compound & space group & case & method & remark & result \\
\hline
Cd5Hg3S8 & P3m1, no. 156 & I_S (site 3 of 8), substitution level 1/24 & PET-OMAD-S (machine-learned potential) & - & substitution energy 0.13 eV \\
YLu3W4N12 & C2 & - & SevenNet-l3i5 (machine-learned potential) & - & shear modulus (Hill average) 38.22 GPa; Young's modulus (Hill average) 102.3 GPa; highest zone-centre vibration of the computed cell 948.6 cm⁻¹; energy of mixing from YWN3 and LuWN3 in the C2/c structure 4.145 meV/atom; Poisson's ratio (Hill average) 0.339; longitudinal speed of sound in a polycrystal 4.389 km/s \\
AlTa & P6_3/mmc, no. 194 & (11-20) face, film thickness 8.7 Å & PET-MAD-S 1.6 (machine-learned potential) & - & surface energy 2.18 J/m² \\
La2CrAl3 & P63/mmc & W substituting for Cr, 1 in 6 & PBEsol+DMFT & - & largest lasting moment of a d shell in the paramagnet 4.062 μB; largest instantaneous moment of a d shell 4.198 μB \\
AlGaSe3 & C2/m, no. 12 & 2D sheet, layer count 2 & vdW-DF-C09 & - & hole mass (harmonic mean over directions) 2.623 m_e \\
In5Sr & Cmmm, no. 65 & (100) face, film thickness 9.4 Å & HSE06 & - & density of states within about 0.2 eV of the Fermi level 0.479 states/eV per atom \\
orthorhombic CuGeO3 & - & Pb_Ge, substitution level 1/8 & r²SCAN+D3(BJ) & not the ground state; doubtful & net spin moment of the cell 8 μB \\
fergusonite NbO4Y & C2/c, no. 15 & Br_O (4-fold site), substitution level 1/16 & LDA & doubtful: it includes the strain energy of another functional's geometry & substitution energy 5.49 eV \\
VCo2Si3 & R3m & Pt substituting for Co (next to 7 Si and 1 V), 1 in 8 & MS1 & doubtful: it includes the strain energy of another functional's geometry & substitution energy -0.77 eV \\
GeMgN2 & I-42d, no. 122 & (110) face, film thickness 6.6 Å & HSE06 & - & electron affinity 3.05 eV \\
Sr2CuGe2O7 & P-421m & (100) surface, 8.3 Å film & GGA-PBEsol & - & ionization potential 4.43 eV \\
Sr2SnO4 & P42/ncm & Fe substituting for Sn, 1 in 4 & GGA-PBEsol & - & net spin moment of the cell 4 μB; largest spin moment on one atom 3.029 μB \\